| formula | symmetry | theory | result |
|---|---|---|---|
| lanthanum yttrium cobalt oxide LaYCo2O6 | Pmc2_1 | r2SCAN+U | mean Bader effective charge QB of La 2.15 e; mean Bader effective charge QB of Y 2.25 e; mean Bader effective charge QB of Co 1.50 e; mean Bader effective charge QB of O -1.23 e |
| PdPt2B | Cmcm | r²SCAN | mean Bader effective charge QB of Pd 0.03 e; mean Bader effective charge QB of Pt -0.23 e; mean Bader effective charge QB of B 0.43 e |
| hcp Cd | P63/mmc | r²SCAN | mean Bader effective charge QB of Cd 0.00 e |
| MgNbZn6 intermetallic | P4/mmm | r²SCAN | mean Bader effective charge QB of Mg 1.59 e; mean Bader effective charge QB of Nb 0.77 e; mean Bader effective charge QB of Zn -0.39 e |
| K3La3ZrSe8 | R-3m | r2SCAN+rVV10 | mean Bader effective charge QB of K 0.81 e; mean Bader effective charge QB of La 1.85 e; mean Bader effective charge QB of Zr 2.10 e; mean Bader effective charge QB of Se -1.26 e |
| lanthanum vanadium boride LaVB4 | P6/mmm | r²SCAN | mean Bader effective charge QB of La 1.00 e; mean Bader effective charge QB of V 1.40 e; mean Bader effective charge QB of B -0.60 e |
| V2FePt8 | C2/m | r²SCAN | mean Bader effective charge QB of V 1.38 e; mean Bader effective charge QB of Fe 0.98 e; mean Bader effective charge QB of Pt -0.47 e |
| ZrIrGa | P-62m | r²SCAN | mean Bader effective charge QB of Zr 1.72 e; mean Bader effective charge QB of Ir -1.85 e; mean Bader effective charge QB of Ga 0.13 e |
| Zr2NiAl intermetallic | P2_1/m | r²SCAN | mean Bader effective charge QB of Zr 1.05 e; mean Bader effective charge QB of Ni -1.76 e; mean Bader effective charge QB of Al -0.33 e |
| Ta3Co8Al intermetallic | P3m1 | r²SCAN | mean Bader effective charge QB of Ta 0.95 e; mean Bader effective charge QB of Co -0.51 e; mean Bader effective charge QB of Al 1.23 e |
| Au6Ga2Sn intermetallic | C2/m | r²SCAN | mean Bader effective charge QB of Au -0.40 e; mean Bader effective charge QB of Ga 0.76 e; mean Bader effective charge QB of Sn 0.86 e |
| L21 MgNi2Sb | - | r²SCAN | mean Bader effective charge QB of Mg 1.61 e; mean Bader effective charge QB of Ni -0.59 e; mean Bader effective charge QB of Sb -0.43 e |